Calculated properties

Task: estimate the ωB97M-V/SMD//B3LYP-D4 with no outer waters result for the [Bi(C4H4O6)(H2O)5]⁺ cation in water (distorted pentagonal bipyramidal, singlet, ligand bound by 1 alcohol O and 1 carboxyl O, protonated at alcohol O and carboxyl O; ligand, in any protonation state: L-tartrate).
Answer: Wiberg bond order from Bi to the ligand's alcohol O 0.60, WBI(Bi–O_carboxyl) 0.39, smallest Wiberg bond order among the Bi–OH2 bonds 0.13 and largest Bi–O(water) Wiberg bond index 0.25